Computed values

amorphous GaZnO_x (Ga/Zn = 1/2), Zn atom (bonded to 4 O at 1.88 to 2.01 Å), non-defective cell, melt-quench realization 1 / r2SCAN with semicore states (remark: such values missed their lab check; a learned potential made the glass) / quadrupole coupling C_Q of ⁶⁷Zn: -21.5 MHz
hydrogenated amorphous SiC with 42 atomic percent hydrogen (simulated as Si40C44H60), one HF molecule, one amorphous cell, at the diffusion path's bottleneck, nearest atom 1.34 Å from its center in the gas-free matrix, minimum penetrant–matrix distance H–H 1.24 Å / r2SCAN on r2SCAN+rVV10 geometries (remark: not checked against measurements; the glass is a bond-switching model) / barrier to permeation (highest point of the easiest path through the glass, relative to the free gas): 0.22 eV / barrier to diffusion (highest point of the easiest path through the glass, relative to the lowest site): 0.53 eV
the reaction Sc(CH3)I2* + H* → ScI2* + CH4* on Al/Sc-terminated Al3Sc(111) / RPBE//rev-vdW-DF2 (remark: this method puts whole depositions too far uphill) / reaction energy (each species adsorbed separately): -0.17 eV
orthorhombic zirconium digermanide (ZrGe2) (No. 63), at the r2SCAN equilibrium geometry, lattice constants ordered c < a < b / r2SCAN + spin-orbit coupling + Boltzmann transport with a constant mean free path (remark: not checked against measurements) / transverse orbital magnetoresistance Δρ/ρ (averaged over three axes, with field times mean free path at 100 T nm): 3.0 % / transverse orbital magnetoresistance Δρ/ρ (averaged over three axes, with field times mean free path at 1000 T nm): 73 % / longitudinal orbital magnetoresistance Δρ/ρ (averaged over three axes, with field times mean free path at 100 T nm): 1.6 % / longitudinal orbital magnetoresistance Δρ/ρ (averaged over three axes, with field times mean free path at 1000 T nm): 37 %
bare W(110) slab, tricarbonyl(cycloheptatriene)molybdenum adsorbed on a full inhibitor layer of trimethoxy(propyl)silane (bound by Si(nPr)(OMe)3 → SiC5H13O2* + CH2O* + ½ H2; 2.0 per nm²), less one molecule per cell,, 1.48 nm² supercell, gas pressure 10 Pa / transition-state theory on r2SCAN+rVV10 (remark: not checked against measurements; the adsorbed molecule has taken so much charge that it has all but reacted; the reference layer relaxed to a lower form; with estimated vibrations) / log10 of the equilibrium fractional coverage by the intact molecule, ignoring reactions (250 °C): 0.0
adlayer of 1,5-cyclooctadiene on the Pt(111) surface, 1.29 nm² cell, cod: 1,5-cyclooctadiene / rev-vdW-DF2 (remark: a forced packing, past saturation) / work function (3.9 per nm²): 4.20 eV / mean Bader charge per adsorbate (3.9 per nm²): -0.01 e / work function (4.7 per nm²): 4.08 eV / mean Bader charge per adsorbate (4.7 per nm²): -0.03 e
diamond cubic Si (Fd-3m), interstitial Cl, charge +1 / PBEsol (partly with r2SCAN force constants) + T-matrix (remark: not checked against measurements; from a small supercell, whose images affect the defect strongly; rough, as an atom is too loosely held to be harmonic) / resonant phonon-scattering frequency: 1.6 THz
defect complex of an oxygen vacancy and an added nitrogen atom near the a-HfO2/a-InGa3Zn2O8 heterointerface, 0.1 Å into the a-HfO2 from interface 2 / r2SCAN (remark: one site in one model; the defect moves or rebonds away from this site; a lower structure may be missing; includes a wider rearrangement of the stack; its depth differs with its charge; not checked against measurements) / passivation reaction energy (negative if exothermic) exchanging atoms with N2 molecules (Fermi level at mid-gap of amorphous InGa3Zn2O8): 2.56 eV / passivation reaction energy (negative if exothermic) from NH3, releasing 3/2 H2 (Fermi level at mid-gap of amorphous InGa3Zn2O8): 3.55 eV
SiF2N(CH3)2(a) → SiFN(CH3)2(a) + F(a) on the Si-terminated (112) face of the tetragonal polymorph of WSi2 / rev-vdW-DF2 / Si-F distance in the transition state (breaking bond): 1.95 Å / magnitude of the transition state's imaginary frequency (rigid slab): 167 cm-1 / net Bader charge on the adsorbate in the transition state: -0.65 e / zero-point correction to the forward barrier: -0.05 eV
4H-SiC (P63mc), P migration by the vacancy mechanism, path: the lowest for long-range travel within one plane, on Si's site, paired with a vacancy of Si, charge +1 / r2SCAN (remark: a change of spin could lower the barrier; a rival form or path lies close; not checked against measurements) / migration barrier at a hydrostatic volume change of -1.5%: 5.728 eV / migration barrier at a hydrostatic volume change of +1.5%: 5.200 eV / migration barrier at -2% biaxial strain in the (001) plane: 5.806 eV / migration barrier at +2% biaxial strain in the (001) plane: 5.074 eV / migration barrier at -1% strain under uniaxial stress along [100] in the most favourable orientation: 5.448 eV / migration barrier at +1% strain under uniaxial stress along [100] in the most favourable orientation: 5.382 eV
monoclinic IGZO (InGaZnO4) (No. 10), N interstitial (N_i), ordered-cation model, N↑ − N↓ equivalent to 2 μB at q = +1 and 1 μB at q = 0, q = +1 not in its lowest-energy configuration but a metastable one / HSE06 (remark: one charge is never the lowest (negative U)) / transition level above valence band (+1/0): 1.84 eV / transition level below conduction band (+1/0): 1.18 eV
hafnon (hafnium orthosilicate), Ti at the Si position (Ti_Si) / HSE06 / distance from the Ti atom to its nearest neighbour, O (charge -2): 1.91 Å / displacement of the Ti atom from the lattice site (charge -2): 0.02 Å
elementary step Al(C2H5)3* + TaF5* → Al(C2H5)3F* + TaF4* on Al-terminated Al3Ta(110) / r2SCAN+rVV10//rev-vdW-DF2 (remark: the same calculation in rev-vdW-DF2 missed its lab check; only an estimate, as no saddle converged; further bonds break past the saddle) / activation barrier from the separately adsorbed reactants: 0.16 eV
the reaction COH* → OH* + C* on Mo/Si-terminated tetragonal MoSi2(110) / harmonic transition-state theory on RPBE//rev-vdW-DF2 / log10 of the forward rate constant in s⁻¹ (200 °C): 2.0 / log10 of the forward rate constant in s⁻¹ (300 °C): 3.8 / log10 of the forward rate constant in s⁻¹ (400 °C): 5.2 / log10 of the backward rate constant in s⁻¹ (300 °C, per site at unit coverages): -0.3
cubic iridium (Ir) (No. 225), freestanding [100]-oriented nanowire, 1 nm in diameter,, 21 atoms per unit cell, T = 300 K, transport along the wire axis / PBEsol + non-self-consistent spin-orbit coupling on rescaled r2SCAN geometries (remark: not checked against measurements) / ballistic conductance: 7.90 G₀ / ballistic conductance per cross-sectional area: 0.794 ×10¹⁵ S/m² / ratio to the bulk's ballistic conductance per area: 0.407 / ratio to the bulk's conductivity (at the same constant relaxation time): 0.157
one N atom filling a single Co vacancy 0.1 Å beneath the Co/Si-terminated (100) facet of CoSi, nitrogen relaxes away from the ideal site / r2SCAN+rVV10 on rescaled rev-vdW-DF2 geometries (remark: the same calculation in rev-vdW-DF2 missed its lab check on pure metals; the slab may have a lower magnetic state; the clean slab may be magnetic) / substitution energy (N taken from gaseous NH3 minus 3/2 H2, Co returned to ferromagnetic solid Co): 0.93 eV
orthorhombic GaPd2 (No. 62), r2SCAN cell and atomic positions, with c > a > b / r2SCAN + Boltzmann transport with a constant relaxation time (remark: this method missed its lab check on Hall coefficients for a constant mean free path) / ordinary weak-field Hall coefficient at 295 K (negative if electron-like) (field along a): 1.88 ×10⁻¹⁰ m³/C / ordinary weak-field Hall coefficient at 295 K (negative if electron-like) (field along b): 0.247 ×10⁻¹⁰ m³/C / ordinary weak-field Hall coefficient at 295 K (negative if electron-like) (field along c): 2.69 ×10⁻¹⁰ m³/C / ordinary weak-field Hall coefficient at 295 K (negative if electron-like) (averaged over directions): 1.60 ×10⁻¹⁰ m³/C
La-doped wurtzite Al0.67Sc0.33N with La on 16.7% of cation sites, (0001) layer biaxially strained by +1%, one Al24Sc16La8N48 quasirandom cell, no configurational averaging / LDA (remark: not checked against measurements) / longitudinal sound speed along c at open circuit: 7.12 km/s
amorphous SiO2 with 4.1 OH/nm², reaction O-H* + HfCp(NMe2)3 → O-Hf(NMe2)3* + CpH (HfCp(NMe2)3 = (cyclopentadienyl)tris(dimethylamido)hafnium), 1.45 nm² supercell, gas pressure 10 Pa / transition-state theory on rev-vdW-DF2//r2SCAN+rVV10 (remark: this method missed its lab check on sticking probabilities; a lower path may exist; one patch of a glass that a learned potential made; the slab has a lower form; with estimated vibrations) / log10 of the rate constant of the reaction from the adsorbed state in s⁻¹ (250 °C): -3.8
Al adatom on Al/Nb-terminated D022 Al3Nb(112), non-reconstructed surface / r2SCAN (remark: this method missed its lab check on pure metals' adatoms; uses lower magnetic states in which it wasn't relaxed) / migration barrier (along [11-1]): 0.21 eV / activation energy of diffusion, formation plus migration (along [11-1], stoichiometric crystal at 300 °C): 1.03 eV / migration barrier (across [11-1]): 0.36 eV / activation energy of diffusion, formation plus migration (across [11-1], stoichiometric crystal at 300 °C): 1.18 eV
gas-phase dissociation ZrMeCl2 → ZrCl2 + CH3 / PBE0-D3(BJ)//ωB97X-D3(BJ) (remark: not checked against measurements) / bond dissociation energy at 0 K: 3.08 eV
substitutional Si on the Ta site 3.7 Å below the N-terminated ε-TaN(10-11) surface / r2SCAN+rVV10 on rescaled rev-vdW-DF2 geometries (remark: the same calculation in rev-vdW-DF2 missed its lab check on pure metals; metastable, as a structure with a displaced host atom lies lower) / substitution energy (Si taken from solid Si, Ta returned to solid Ta): 4.84 eV
tetragonal perovskite lead titanium oxide, Co at the Ti position (Co_Ti) / r2SCAN with HSE06 band edges (remark: less sure for a partly filled d or f shell; the host's gap is unsure; this method missed its lab check) / transition level above valence band (0/-1): 0.37 eV / transition level below conduction band (0/-1): 2.69 eV / transition level above valence band (-1/-2): 1.66 eV / transition level below conduction band (-1/-2): 1.40 eV
zinc blende gallium(III) arsenide (No. 216), Sb at the As position (Sb_As), neutral, defect concentration 1 × 10²⁰ cm⁻³ / HSE06 (partly with r2SCAN force constants) + T-matrix and Boltzmann transport (remark: the same calculation in r2SCAN missed its lab check) / lattice thermal conductivity at 200 K: 56.2 W/(m K) / lattice thermal conductivity at 400 K: 28.2 W/(m K) / lattice thermal conductivity at 600 K: 18.5 W/(m K)
amorphous In-Ga-Zn-O (In:Ga:Zn = 1:3:2), O atom (neighbours Ga at 1.83 Å (which has 4 O), Zn at 1.96 Å (5 O), In at 2.04 Å (4 O); 2.84 Å from the defect) at an O vacancy (charge +1; the missing O was bonded to 2 In, 1 Ga and 1 Zn; nearest metals In at 2.0 Å, In at 2.0 Å, Ga at 2.2 Å, Zn at 2.5 Å and Zn at 3.6 Å) / LAK on r2SCAN geometries (remark: a learned potential made the glass; this form is never the stable one in HSE06) / net s spin on the atom (in its PAW sphere): 0.007 electrons / net p spin on the atom (in its PAW sphere): 0.060 electrons
amorphous InZnO_x (In/Zn = 1/3), In atom (with a share of the trapped electrons; neighbours O at 2.12, 2.14, 2.23 and 2.27 Å; nearest metal Zn at 2.65 Å; 2.04 Å from the defect) at an O vacancy holding one H (charge -1; as H on metal; the missing O was bonded to 1 In and 3 Zn; nearest metals Zn at 1.5 Å, Zn at 1.8 Å, In at 2.0 Å, Zn at 2.5 Å and Zn at 3.1 Å) / r2SCAN ΔSCF (remark: not checked against measurements; a learned potential made the glass; it may ionize in a larger cell; metals trap two of the electrons, and in HSE06 such forms are almost never as stable as charge +1; without the cell's charged background, about 0.2 eV higher per unit of positive charge) / core-level In 3d binding-energy shift (relative to its element's mean in the defect-free film): -0.10 eV
reaction Ru(CO)3(N2)⁺(g) → Ru(CO)2(N2)⁺(g) + CO(g) / ωB97M-V//ωB97X-D3(BJ) (remark: not checked against measurements; unsure, as CCSD(T) disagrees) / dissociation energy at 0 K: 1.56 eV
amorphous GaZnO_x (Ga/Zn = 1/1), O atom (bonded to 1 Ga and 2 Zn; 3.12 Å from the defect) at an O vacancy holding two H (charge 0; as two H on metals; the missing O was bonded to 2 Ga and 1 Zn; nearest metals Ga at 1.8 Å, Zn at 1.9 Å, Ga at 2.2 Å, Zn at 3.2 Å and Ga at 3.2 Å) / r2SCAN (remark: such values missed their lab check; a learned potential made the glass) / quadrupole coupling C_Q of ¹⁷O: 5.28 MHz / field-gradient asymmetry η: 0.34
initially clean AlN(10-10) with 6.5 adsorbed HF molecules per nm², cell area 0.93 nm² / r2SCAN+rVV10 / mean Bader charge before the modification (surface N bonded to 1 H of the added atoms): -2.42 e / mean Bader charge after the modification (surface N bonded to 1 H of the added atoms): -2.09 e / mean length of the intact back bonds to Al before the modification (surface N bonded to 1 H of the added atoms): 1.804 Å / mean length of the intact back bonds to Al after the modification (surface N bonded to 1 H of the added atoms): 1.886 Å
amorphous In-Ga-Zn-O (In:Ga:Zn = 2:1:2), In atom (bonded to 6 O at 2.10 to 2.46 Å), non-defective cell, melt-quench realization 2 / LAK on r2SCAN geometries (remark: such values missed their lab check, which had only other elements; a learned potential made the glass) / quadrupole coupling C_Q of ¹¹⁵In: 273 MHz
Mg at the Σ5 (210)[001] symmetric tilt grain boundary in fcc Cu, 1.17 solute atoms per nm² / RPBE (remark: the same calculation in r2SCAN missed its lab check) / segregation energy from its most stable site in bulk Cu (negative if bound) (most stable site): -0.50 eV
2H-tungsten disulphide (No. 194), Rh at the W position (Rh_W) / r2SCAN+rVV10 with HSE06 band edges (remark: less sure for a partly filled d or f shell) / transition level above valence band (+1/0): 0.19 eV / transition level below conduction band (+1/0): 1.39 eV / transition level above valence band (0/-1): 0.79 eV / transition level below conduction band (0/-1): 0.79 eV